Relaxed structures from a DFT study of the reaction O-Zr(C5H5)(NMe2)2* + NH3 → O-Zr(NH2)(NMe2)2* + CpH (co-reactant's ligand exchange; following O-H* + ZrCp(NMe2)3 → O-Zr(C5H5)(NMe2)2* + HNMe2; the grafted Zr is bonded to one O of the surface) on α-cristobalite SiO2(101) with 4.9 single silanols per nm²

They can include metastable forms, forms that only their symmetry keeps from distorting, and reference structures, such as a clean host or a free molecule. Many lattices were held, and may come from another functional. Learned potentials proposed many of the starting structures, and made any amorphous part.

A slab (9 C, 35 H, 3 N, 64 O, 32 Si and 1 Zr atoms), relaxed in r2SCAN+rVV10 with the first 40 atoms held:
144
Lattice="12.8567 0 0 -2.0524 12.6918 0 0 0 25" pbc="T T F"
H 7.08 2.814 6
H 3.353 5.987 6
H -0.375 9.16 6
H 8.755 12.333 6
H 1.73 0.184 6.474
H 10.859 3.357 6.474
H 7.132 6.53 6.474
H 3.405 9.703 6.474
O 5.86 1.102 7.332
O 2.133 4.275 7.332
O 11.262 7.448 7.332
O 7.535 10.621 7.332
Si 6.589 2.542 7.355
Si 2.862 5.715 7.355
Si -0.866 8.888 7.355
Si 8.264 12.061 7.355
Si 2.254 0.294 7.843
O 9.266 0.518 7.774
Si 11.383 3.467 7.843
O 5.539 3.691 7.774
Si 7.656 6.64 7.843
O 1.812 6.864 7.774
Si 3.929 9.813 7.843
O 10.942 10.037 7.774
O 0 2.816 7.898
O 9.129 5.989 7.898
O 5.402 9.162 7.898
O 1.675 12.335 7.898
Si 5.232 0.017 8.345
O 2.383 1.84 8.29
Si 1.505 3.19 8.345
O 11.512 5.013 8.29
Si 10.634 6.363 8.345
O 7.785 8.186 8.29
Si 6.907 9.536 8.345
O 4.058 11.358 8.29
O 7.806 2.577 8.414
O 4.078 5.75 8.414
O 0.351 8.923 8.414
O 9.48 12.096 8.414
Si 9.107 1.719 8.857
O 10.407 2.677 8.867
Si 5.378 4.889 8.85
O 6.678 5.85 8.866
Si 1.652 8.066 8.851
O 2.955 9.021 8.866
Si 10.782 11.238 8.855
O -0.775 12.196 8.866
O 5.229 0.678 9.813
O 1.517 3.854 9.81
O 10.657 7.005 9.825
O 6.903 10.198 9.822
O 5.192 4.277 10.334
O 1.465 7.486 10.349
O 8.938 1.15 10.366
O 10.601 10.657 10.353
O 0.065 2.197 11.238
O 9.176 5.367 11.244
O 5.457 8.554 11.248
Si 4.547 0.468 11.259
Si 0.844 3.619 11.251
Si 9.977 6.777 11.264
Si 6.247 9.969 11.275
O 1.728 11.733 11.259
O 3.545 1.686 11.588
O -0.181 4.83 11.571
O 8.967 7.995 11.587
O 5.231 11.171 11.65
Si 9.412 1.38 11.902
Si 5.658 4.516 11.866
Si 1.934 7.72 11.881
Si 11.084 10.881 11.887
O 7.129 3.911 12.145
O 10.88 0.782 12.187
O 5.795 6.097 12.161
O 3.404 7.103 12.152
O 2.059 9.285 12.248
O -0.305 10.269 12.152
O -1.664 12.452 12.24
O 5.745 0.514 12.349
O 9.517 2.95 12.265
Si 4.963 7.462 12.343
Si 12.44 1.15 12.389
O 2.004 3.675 12.368
Si 8.669 4.319 12.379
O 11.131 6.798 12.402
O 7.425 9.986 12.385
Si 1.245 10.682 12.408
Si -0.394 5.938 12.735
Si 8.744 9.117 12.737
Si 4.991 12.342 12.742
Si 3.308 2.793 12.764
O 4.601 3.778 12.836
O 0.872 6.945 12.834
O 10.021 10.104 12.837
O 8.349 0.599 12.855
O -0.13 1.824 13.844
O 8.889 5.006 13.843
O 5.21 8.064 13.835
O 1.551 11.32 13.843
H 0.801 1.807 14.13
H 6.125 8.195 14.127
O 2.923 2.114 14.165
H 9.794 4.963 14.183
O -0.718 5.205 14.155
O 8.383 8.391 14.153
O 4.563 11.712 14.197
H -0.342 4.327 14.294
H 8.728 7.502 14.297
H 3.716 9.135 14.593
H 3.599 1.589 14.736
H 6.386 1.498 14.862
H 5.207 11.451 14.892
H -0.232 10.179 15.094
H 2.329 8.758 15.376
N 3.137 9.376 15.397
H 5.494 2.904 15.452
Zr 2.452 11.602 15.617
C 5.78 1.868 15.689
N 4.597 1.037 15.897
H 3.693 9.129 16.224
C -0.303 10.292 16.176
H -1.26 10.784 16.404
H 5.775 12.531 16.526
H 6.409 1.899 16.591
H -0.338 9.29 16.632
H 6.893 10.097 16.581
N 0.816 11.064 16.697
H 3.559 2.66 16.776
C 5.328 11.627 16.924
C 3.81 1.612 16.993
C 5.935 10.371 17.009
H 2.874 1.067 17.126
C 4.072 11.562 17.619
C 5.107 9.53 17.797
H 4.365 1.601 17.945
H 5.315 8.496 18.047
H 3.557 12.44 18.001
C 0.674 11.245 18.132
C 3.988 10.261 18.196
H -0.255 11.786 18.367
H 1.508 11.811 18.552
H 0.63 10.277 18.651
H 3.182 9.901 18.824

A slab (9 C, 35 H, 3 N, 64 O, 32 Si and 1 Zr atoms), relaxed in r2SCAN+rVV10 with the first 40 atoms held:
144
Lattice="12.8567 0 0 -2.0524 12.6918 0 0 0 25" pbc="T T F"
H 7.08 2.814 6
H 3.353 5.987 6
H -0.375 9.16 6
H 8.755 12.333 6
H 1.73 0.184 6.474
H 10.859 3.357 6.474
H 7.132 6.53 6.474
H 3.405 9.703 6.474
O 5.86 1.102 7.332
O 2.133 4.275 7.332
O 11.262 7.448 7.332
O 7.535 10.621 7.332
Si 6.589 2.542 7.355
Si 2.862 5.715 7.355
Si -0.866 8.888 7.355
Si 8.264 12.061 7.355
Si 2.254 0.294 7.843
O 9.266 0.518 7.774
Si 11.383 3.467 7.843
O 5.539 3.691 7.774
Si 7.656 6.64 7.843
O 1.812 6.864 7.774
Si 3.929 9.813 7.843
O 10.942 10.037 7.774
O 0 2.816 7.898
O 9.129 5.989 7.898
O 5.402 9.162 7.898
O 1.675 12.335 7.898
Si 5.232 0.017 8.345
O 2.383 1.84 8.29
Si 1.505 3.19 8.345
O 11.512 5.013 8.29
Si 10.634 6.363 8.345
O 7.785 8.186 8.29
Si 6.907 9.536 8.345
O 4.058 11.358 8.29
O 7.806 2.577 8.414
O 4.078 5.75 8.414
O 0.351 8.923 8.414
O 9.48 12.096 8.414
Si 9.109 1.722 8.851
O 10.408 2.679 8.866
Si 5.378 4.891 8.853
O 6.679 5.85 8.865
Si 1.652 8.062 8.853
O 2.952 9.022 8.865
Si 10.78 11.238 8.854
O -0.775 12.194 8.866
O 5.228 0.687 9.811
O 1.522 3.834 9.821
O 10.665 7.011 9.82
O 6.891 10.179 9.831
O 5.199 4.299 10.344
O 1.471 7.454 10.338
O 10.578 10.66 10.35
O 8.951 1.152 10.359
Si 4.527 0.46 11.246
O 9.165 5.372 11.219
O 1.702 11.73 11.203
O 0.062 2.186 11.256
Si 0.852 3.604 11.266
Si 9.975 6.775 11.251
O 5.438 8.558 11.301
Si 6.241 9.961 11.291
O 3.534 1.677 11.605
O -0.173 4.817 11.577
O 8.965 7.995 11.569
O 5.245 11.182 11.661
Si 9.421 1.401 11.89
Si 5.658 4.534 11.88
Si 1.93 7.704 11.873
Si 11.073 10.87 11.88
O -0.318 10.249 12.113
O 10.875 0.783 12.208
O 9.53 2.97 12.248
O 7.131 3.925 12.156
O 5.786 6.109 12.209
O 3.392 7.086 12.17
O 2.056 9.279 12.174
O -1.67 12.437 12.25
Si 1.234 10.662 12.344
O 5.715 0.482 12.351
Si 12.44 1.138 12.404
O 1.998 3.643 12.399
Si 8.673 4.333 12.367
O 11.118 6.783 12.397
Si 4.938 7.47 12.405
O 7.43 9.981 12.392
Si -0.401 5.932 12.732
Si 8.746 9.101 12.73
Si 4.998 12.366 12.731
O 8.336 0.648 12.834
Si 3.32 2.78 12.792
O 4.605 3.775 12.837
O 0.857 6.945 12.824
O 10.017 10.096 12.841
O 8.916 5.025 13.828
O 1.551 11.309 13.771
O -0.13 1.795 13.867
O 5.182 8.068 13.899
H 9.833 4.995 14.142
O 8.403 8.358 14.144
H 0.798 1.779 14.158
O 2.991 2.106 14.208
O -0.745 5.202 14.15
H 8.719 7.451 14.246
H 6.112 8.149 14.157
O 4.647 11.786 14.23
H -0.32 4.354 14.325
H 7.801 11.364 14.57
H 6.439 1.589 14.661
H 3.713 1.65 14.804
H 5.4 11.688 14.851
H -0.662 11.202 15.291
H 5.676 2.966 15.452
Zr 2.491 11.665 15.487
H 9.028 0.954 15.575
C 5.956 1.91 15.585
C 7.463 11.529 15.585
H 4.372 9.691 15.749
N 4.776 1.101 15.888
C 9.108 0.016 16.112
N 3.746 10.247 16.323
H 6.701 1.868 16.394
H 6.805 9.642 16.43
C -0.504 11.127 16.369
H -0.83 10.128 16.696
C 7.46 10.493 16.664
N 0.888 11.36 16.689
H 8.458 10.054 16.803
H 3.909 2.744 16.907
H -1.157 11.863 16.863
C 4.128 1.678 17.071
H 3.54 9.713 17.16
H 3.186 1.169 17.278
C 6.752 12.525 17.528
C 6.986 11.242 17.865
H 4.769 1.612 17.964
C 1.162 11.259 18.108
H 8.444 0.615 18.185
H 2.215 11.485 18.324
H 0.956 10.246 18.49
H 0.553 11.966 18.692
H 6.839 10.791 18.839

A slab (9 C, 35 H, 3 N, 64 O, 32 Si and 1 Zr atoms), relaxed in r2SCAN+rVV10 with the first 40 atoms held:
144
Lattice="12.8567 0 0 -2.0524 12.6918 0 0 0 25" pbc="T T F"
H 7.08 2.814 6
H 3.353 5.987 6
H -0.375 9.16 6
H 8.755 12.333 6
H 1.73 0.184 6.474
H 10.859 3.357 6.474
H 7.132 6.53 6.474
H 3.405 9.703 6.474
O 5.86 1.102 7.332
O 2.133 4.275 7.332
O 11.262 7.448 7.332
O 7.535 10.621 7.332
Si 6.589 2.542 7.355
Si 2.862 5.715 7.355
Si -0.866 8.888 7.355
Si 8.264 12.061 7.355
Si 2.254 0.294 7.843
O 9.266 0.518 7.774
Si 11.383 3.467 7.843
O 5.539 3.691 7.774
Si 7.656 6.64 7.843
O 1.812 6.864 7.774
Si 3.929 9.813 7.843
O 10.942 10.037 7.774
O 0 2.816 7.898
O 9.129 5.989 7.898
O 5.402 9.162 7.898
O 1.675 12.335 7.898
Si 5.232 0.017 8.345
O 2.383 1.84 8.29
Si 1.505 3.19 8.345
O 11.512 5.013 8.29
Si 10.634 6.363 8.345
O 7.785 8.186 8.29
Si 6.907 9.536 8.345
O 4.058 11.358 8.29
O 7.806 2.577 8.414
O 4.078 5.75 8.414
O 0.351 8.923 8.414
O 9.48 12.096 8.414
Si 9.107 1.719 8.855
O 10.407 2.678 8.866
Si 5.378 4.89 8.853
O 6.679 5.849 8.866
Si 1.651 8.065 8.851
O 2.955 9.019 8.867
Si 10.782 11.238 8.855
O -0.775 12.197 8.865
O 5.23 0.692 9.808
O 1.522 3.849 9.812
O 10.651 7 9.828
O 6.91 10.187 9.825
O 5.189 4.294 10.342
O 1.457 7.479 10.345
O 8.939 1.142 10.359
O 10.605 10.66 10.355
Si 4.546 0.448 11.249
O 0.059 2.196 11.235
O 1.738 11.709 11.195
Si 0.847 3.613 11.252
O 9.173 5.364 11.256
Si 9.976 6.772 11.271
O 5.48 8.526 11.258
Si 6.256 9.948 11.277
O 3.534 1.65 11.613
O -0.173 4.827 11.572
O 8.972 7.993 11.6
O 5.228 11.143 11.641
Si 9.412 1.369 11.895
Si 5.652 4.508 11.88
Si 1.93 7.712 11.875
Si -1.761 10.884 11.887
O 7.125 3.904 12.148
O 3.399 7.091 12.136
O -0.293 10.278 12.148
O 10.88 0.773 12.186
O 5.784 6.083 12.218
O 2.061 9.274 12.239
O -1.657 12.455 12.243
O 5.746 0.485 12.339
O 9.512 2.938 12.26
Si 12.438 1.149 12.387
O 2.003 3.652 12.374
Si 8.666 4.307 12.385
O 11.133 6.79 12.406
Si 4.952 7.454 12.359
O 7.43 9.987 12.39
Si 1.265 10.685 12.377
Si -0.392 5.93 12.738
Si 8.753 9.121 12.744
Si 4.995 12.32 12.724
O 8.35 0.579 12.838
Si 3.302 2.766 12.78
O 4.597 3.749 12.837
O 0.874 6.939 12.837
O 10.031 10.107 12.839
O -0.139 1.825 13.843
O 5.161 8.087 13.847
O 1.622 11.371 13.77
O 8.887 4.976 13.856
H 0.793 1.829 14.127
O 2.907 2.107 14.189
H 9.796 4.941 14.189
O -0.722 5.193 14.154
H 6.071 8.179 14.165
O 8.384 8.412 14.166
O 4.588 11.697 14.191
H -0.322 4.329 14.309
H 8.775 7.551 14.352
H 6.24 1.515 14.67
H 3.598 9.026 14.683
H 3.561 1.574 14.785
H 5.242 11.28 14.77
H -0.274 12.389 14.936
H 2.068 8.755 15.207
H 5.382 2.899 15.351
N 2.917 9.281 15.398
H -1.257 11.04 15.53
C 5.721 1.874 15.56
Zr 2.411 11.568 15.616
C -0.56 11.836 15.833
N 4.592 1.013 15.908
H 3.31 8.949 16.284
H 6.45 1.941 16.382
H 6.358 10.404 16.427
N 0.609 11.29 16.515
H -1.112 12.522 16.494
H 4.827 12.578 16.83
H 3.608 2.622 16.884
C 5.423 10.438 16.98
C 3.933 1.59 17.086
C 4.577 11.565 17.123
H 3.059 1.001 17.367
H -0.535 9.832 17.518
C 0.21 10.614 17.733
H 5.313 8.396 17.846
C 4.895 9.39 17.753
H 4.618 1.626 17.947
C 3.507 11.192 17.988
H 1.066 10.147 18.218
C 3.719 9.85 18.371
H -0.256 11.313 18.445
H 2.779 11.871 18.422
H 3.086 9.272 19.033

A slab (9 C, 35 H, 3 N, 64 O, 32 Si and 1 Zr atoms), relaxed in r2SCAN+rVV10 with the first 40 atoms held:
144
Lattice="12.8567 0 0 -2.0524 12.6918 0 0 0 25" pbc="T T F"
H 7.08 2.814 6
H 3.353 5.987 6
H -0.375 9.16 6
H 8.755 12.333 6
H 1.73 0.184 6.474
H 10.859 3.357 6.474
H 7.132 6.53 6.474
H 3.405 9.703 6.474
O 5.86 1.102 7.332
O 2.133 4.275 7.332
O 11.262 7.448 7.332
O 7.535 10.621 7.332
Si 6.589 2.542 7.355
Si 2.862 5.715 7.355
Si -0.866 8.888 7.355
Si 8.264 12.061 7.355
Si 2.254 0.294 7.843
O 9.266 0.518 7.774
Si 11.383 3.467 7.843
O 5.539 3.691 7.774
Si 7.656 6.64 7.843
O 1.812 6.864 7.774
Si 3.929 9.813 7.843
O 10.942 10.037 7.774
O 0 2.816 7.898
O 9.129 5.989 7.898
O 5.402 9.162 7.898
O 1.675 12.335 7.898
Si 5.232 0.017 8.345
O 2.383 1.84 8.29
Si 1.505 3.19 8.345
O 11.512 5.013 8.29
Si 10.634 6.363 8.345
O 7.785 8.186 8.29
Si 6.907 9.536 8.345
O 4.058 11.358 8.29
O 7.806 2.577 8.414
O 4.078 5.75 8.414
O 0.351 8.923 8.414
O 9.48 12.096 8.414
Si 1.651 8.066 8.837
Si 9.114 1.724 8.852
O 10.406 2.687 8.862
Si 5.373 4.887 8.865
O 6.677 5.847 8.864
O 2.954 9.02 8.87
Si 10.783 11.239 8.855
O -0.772 12.192 8.865
O 5.23 0.623 9.842
O 1.511 3.91 9.772
O 10.655 7.013 9.824
O 6.906 10.149 9.843
O 1.436 7.457 10.318
O 8.996 1.16 10.364
O 5.173 4.318 10.365
O 10.604 10.665 10.358
O 0.112 2.248 11.223
Si 0.86 3.687 11.22
O 9.065 5.452 11.218
Si 9.932 6.818 11.246
Si 4.553 0.525 11.31
Si 6.224 9.994 11.293
O 5.387 8.605 11.352
O 1.686 11.815 11.418
O 3.595 1.788 11.548
O -0.213 4.874 11.509
O 8.968 8.077 11.553
O 5.269 11.262 11.586
Si 1.877 7.728 11.84
Si 9.455 1.465 11.892
Si 5.589 4.537 11.921
Si 11.06 10.931 11.892
O 9.503 3.05 12.199
O 7.077 3.956 12.188
O 5.726 6.129 12.23
O 3.327 7.105 12.17
O 2.01 9.297 12.177
O -0.346 10.294 12.208
O -1.674 12.498 12.22
O 10.923 0.919 12.262
O 2.042 3.831 12.288
O 5.754 0.531 12.412
Si 12.506 1.238 12.418
Si 8.614 4.384 12.358
O 11.057 6.78 12.417
Si 4.875 7.481 12.404
O 7.381 10.001 12.435
Si 1.211 10.684 12.47
Si -0.444 5.937 12.7
Si 8.731 9.155 12.738
Si 5.049 12.402 12.722
O 8.378 0.697 12.825
Si 3.232 2.813 12.794
O 0.782 7.005 12.807
O 9.977 10.18 12.849
O 4.557 3.796 12.909
O 0.049 1.907 13.837
O 8.876 5.069 13.825
O 5.029 8.053 13.935
H 1.058 1.953 13.993
O 1.51 11.111 13.991
O 2.703 2.059 14.063
H 9.791 5.008 14.134
O -0.694 5.169 14.117
O 8.442 8.378 14.147
H -0.338 4.27 14.192
H 8.722 7.454 14.194
O 4.827 11.698 14.186
H 5.942 8.096 14.251
H 1.204 8.363 14.437
H 5.593 11.208 14.501
H 2.802 8.35 14.75
H -0.641 10.124 14.737
H 3.309 0.792 15.033
N 1.891 8.574 15.158
H 5.667 1.002 15.302
H -1.768 11.139 15.639
H 4.659 2.397 15.728
C -1.05 10.311 15.729
H 1.737 7.89 15.892
Zr 1.868 10.844 15.944
N 3.715 0.525 15.963
C 4.925 1.373 16.01
H 11.244 9.416 16.035
H 4.748 9.584 16.057
H 1.753 0.581 16.728
H 2.598 2.141 16.742
N -0.003 10.622 16.706
H 4.588 12.182 16.723
C 4.114 10.016 16.82
C 2.714 1.064 16.905
H 5.352 1.375 17.016
C 4.016 11.381 17.164
H 3.053 8.23 17.627
C 3.201 9.301 17.63
H 3.018 0.884 17.939
C -0.6 10.772 18.018
H -1.472 11.44 17.965
C 3.038 11.505 18.183
H -0.956 9.808 18.413
C 2.545 10.218 18.472
H 0.101 11.205 18.73
H 2.739 12.425 18.666
H 1.792 9.966 19.204

A slab (9 C, 35 H, 3 N, 64 O, 32 Si and 1 Zr atoms), relaxed in r2SCAN+rVV10 with the first 40 atoms held:
144
Lattice="12.8567 0 0 -2.0524 12.6918 0 0 0 25" pbc="T T F"
H 7.08 2.814 6
H 3.353 5.987 6
H -0.375 9.16 6
H 8.755 12.333 6
H 1.73 0.184 6.474
H 10.859 3.357 6.474
H 7.132 6.53 6.474
H 3.405 9.703 6.474
O 5.86 1.102 7.332
O 2.133 4.275 7.332
O 11.262 7.448 7.332
O 7.535 10.621 7.332
Si 6.589 2.542 7.355
Si 2.862 5.715 7.355
Si -0.866 8.888 7.355
Si 8.264 12.061 7.355
Si 2.254 0.294 7.843
O 9.266 0.518 7.774
Si 11.383 3.467 7.843
O 5.539 3.691 7.774
Si 7.656 6.64 7.843
O 1.812 6.864 7.774
Si 3.929 9.813 7.843
O 10.942 10.037 7.774
O 0 2.816 7.898
O 9.129 5.989 7.898
O 5.402 9.162 7.898
O 1.675 12.335 7.898
Si 5.232 0.017 8.345
O 2.383 1.84 8.29
Si 1.505 3.19 8.345
O 11.512 5.013 8.29
Si 10.634 6.363 8.345
O 7.785 8.186 8.29
Si 6.907 9.536 8.345
O 4.058 11.358 8.29
O 7.806 2.577 8.414
O 4.078 5.75 8.414
O 0.351 8.923 8.414
O 9.48 12.096 8.414
Si 1.651 8.066 8.837
Si 9.114 1.724 8.852
O 10.406 2.688 8.862
Si 5.373 4.887 8.864
O 6.676 5.848 8.863
O 2.954 9.019 8.869
Si 10.783 11.239 8.855
O -0.772 12.192 8.864
O 5.232 0.625 9.84
O 1.51 3.913 9.771
O 10.653 7.015 9.824
O 6.903 10.152 9.841
O 1.434 7.455 10.316
O 8.997 1.159 10.364
O 5.178 4.316 10.364
O 10.608 10.66 10.356
O 0.106 2.259 11.224
Si 0.859 3.695 11.22
O 9.065 5.459 11.222
Si 9.933 6.825 11.248
Si 4.552 0.532 11.307
Si 6.224 10.002 11.294
O 5.389 8.613 11.357
O 1.683 11.824 11.417
O 3.598 1.799 11.539
O -0.208 4.887 11.51
O 8.97 8.086 11.555
O 5.267 11.269 11.589
Si 1.879 7.732 11.835
Si 9.459 1.469 11.891
Si 5.594 4.539 11.919
Si 11.066 10.934 11.89
O 9.508 3.055 12.192
O 7.081 3.959 12.191
O 5.73 6.133 12.218
O 3.329 7.105 12.16
O 2.016 9.302 12.161
O -0.341 10.298 12.21
O -1.67 12.504 12.201
O 10.925 0.92 12.263
O 2.042 3.835 12.288
O 5.752 0.538 12.41
Si 12.508 1.241 12.415
Si 8.618 4.387 12.361
O 11.058 6.789 12.418
Si 4.875 7.482 12.4
O 7.386 10.014 12.431
Si 1.218 10.687 12.466
Si -0.441 5.949 12.701
Si 8.733 9.166 12.738
Si 5.048 12.413 12.722
O 8.379 0.706 12.827
Si 3.234 2.818 12.79
O 0.785 7.017 12.81
O 9.982 10.188 12.849
O 4.559 3.802 12.907
O 0.056 1.899 13.837
O 8.883 5.066 13.829
O 5.022 8.043 13.936
H 1.064 1.946 13.99
O 1.528 11.106 13.987
O 2.712 2.056 14.056
H 9.8 5.007 14.136
O -0.691 5.181 14.118
O 8.437 8.396 14.148
H -0.324 4.288 14.199
H 8.735 7.479 14.212
O 4.829 11.719 14.191
H 5.935 8.106 14.25
H 1.283 8.356 14.435
H 5.62 11.3 14.543
H -0.584 10.064 14.743
H 2.884 8.351 14.75
H 3.344 0.786 15.017
N 1.971 8.574 15.154
H 5.696 1.036 15.317
H 4.66 2.414 15.731
C -0.987 10.234 15.741
H -1.741 11.03 15.661
H 1.818 7.897 15.895
Zr 1.926 10.842 15.934
N 3.745 0.525 15.95
C 4.939 1.394 16.015
H -1.506 9.317 16.056
H 4.844 9.655 16.051
H 1.773 0.55 16.691
H 2.593 2.122 16.716
N 0.06 10.59 16.702
H 4.608 12.24 16.75
C 4.193 10.059 16.814
C 2.724 1.048 16.88
H 5.352 1.402 17.027
C 4.054 11.417 17.174
H 3.181 8.233 17.589
C 3.296 9.308 17.608
H 3.018 0.871 17.918
C -0.53 10.742 18.016
H -1.411 11.398 17.965
C 3.064 11.5 18.185
H -0.87 9.776 18.421
C 2.606 10.196 18.454
H 0.171 11.189 18.721
H 2.734 12.406 18.676
H 1.853 9.912 19.174

A slab (9 C, 35 H, 3 N, 64 O, 32 Si and 1 Zr atoms), relaxed in r2SCAN+rVV10 with the first 40 atoms held:
144
Lattice="12.8567 0 0 -2.0524 12.6918 0 0 0 25" pbc="T T F"
H 7.08 2.814 6
H 3.353 5.987 6
H -0.375 9.16 6
H 8.755 12.333 6
H 1.73 0.184 6.474
H 10.859 3.357 6.474
H 7.132 6.53 6.474
H 3.405 9.703 6.474
O 5.86 1.102 7.332
O 2.133 4.275 7.332
O 11.262 7.448 7.332
O 7.535 10.621 7.332
Si 6.589 2.542 7.355
Si 2.862 5.715 7.355
Si -0.866 8.888 7.355
Si 8.264 12.061 7.355
Si 2.254 0.294 7.843
O 9.266 0.518 7.774
Si 11.383 3.467 7.843
O 5.539 3.691 7.774
Si 7.656 6.64 7.843
O 1.812 6.864 7.774
Si 3.929 9.813 7.843
O 10.942 10.037 7.774
O 0 2.816 7.898
O 9.129 5.989 7.898
O 5.402 9.162 7.898
O 1.675 12.335 7.898
Si 5.232 0.017 8.345
O 2.383 1.84 8.29
Si 1.505 3.19 8.345
O 11.512 5.013 8.29
Si 10.634 6.363 8.345
O 7.785 8.186 8.29
Si 6.907 9.536 8.345
O 4.058 11.358 8.29
O 7.806 2.577 8.414
O 4.078 5.75 8.414
O 0.351 8.923 8.414
O 9.48 12.096 8.414
Si 9.107 1.719 8.857
O 10.408 2.677 8.867
Si 5.378 4.89 8.85
O 6.679 5.85 8.866
Si 1.651 8.066 8.852
O 2.955 9.02 8.866
Si 10.783 11.238 8.856
O -0.775 12.197 8.865
O 5.221 0.677 9.813
O 1.522 3.849 9.812
O 10.654 7.004 9.826
O 6.91 10.192 9.823
O 5.192 4.285 10.336
O 8.936 1.15 10.365
O 1.459 7.495 10.352
O 10.608 10.657 10.355
O 0.054 2.2 11.236
Si 0.841 3.618 11.249
O 9.172 5.367 11.248
O 5.455 8.55 11.25
Si 4.54 0.465 11.259
Si 9.974 6.777 11.266
Si 6.246 9.964 11.273
O 1.724 11.729 11.264
O 3.539 1.683 11.597
O -0.181 4.834 11.559
O 8.967 7.997 11.589
O 5.229 11.17 11.629
Si 9.406 1.377 11.901
Si 5.654 4.523 11.869
Si 1.926 7.722 11.886
Si 11.083 10.885 11.891
O 3.396 7.103 12.146
O 10.875 0.781 12.19
O 7.123 3.916 12.152
O 5.789 6.102 12.177
O -0.308 10.277 12.174
O -1.666 12.457 12.239
O 5.744 0.51 12.343
O 9.506 2.946 12.268
Si 4.952 7.466 12.349
O 2.051 9.284 12.268
Si 12.434 1.152 12.387
O 1.993 3.666 12.375
Si 8.664 4.319 12.383
O 11.127 6.795 12.403
O 7.417 9.983 12.39
Si 1.244 10.687 12.424
Si -0.398 5.932 12.732
Si 8.741 9.118 12.74
Si 4.989 12.333 12.727
Si 3.304 2.793 12.77
O 4.592 3.784 12.834
O 0.867 6.939 12.836
O 10.013 10.113 12.838
O 8.346 0.59 12.85
O -0.138 1.826 13.844
O 8.889 5.002 13.848
O 5.178 8.077 13.84
O 1.56 11.341 13.851
H 0.791 1.807 14.133
O -0.729 5.184 14.142
H 6.088 8.212 14.145
O 2.937 2.122 14.179
H 9.798 4.963 14.181
O 8.39 8.393 14.157
O 4.565 11.687 14.175
H -0.341 4.311 14.284
H 8.733 7.502 14.298
H 3.658 9.128 14.611
H 6.454 1.5 14.706
H 3.641 1.624 14.742
H 5.214 11.433 14.873
H -0.402 10.659 15.144
H 5.627 2.933 15.319
H 2.258 8.812 15.4
N 3.091 9.394 15.415
C 5.903 1.895 15.559
Zr 2.502 11.659 15.601
N 4.716 1.096 15.852
H 3.642 9.13 16.24
C -0.422 10.771 16.228
H 6.585 1.93 16.422
H 5.923 12.511 16.415
H 6.963 10.043 16.461
H -1.245 11.454 16.487
H -0.659 9.795 16.678
N 0.848 11.283 16.723
H 3.8 2.775 16.763
C 5.455 11.624 16.829
C 6.024 10.35 16.91
C 4.021 1.72 16.982
H 3.075 1.215 17.184
C 4.209 11.604 17.544
C 5.186 9.542 17.721
H 4.633 1.703 17.898
H 3.732 12.501 17.93
H 5.365 8.505 17.976
C 4.098 10.311 18.137
C 0.794 11.432 18.17
H -0.023 12.109 18.461
H 1.724 11.838 18.571
H 0.608 10.465 18.659
H 3.297 9.979 18.786
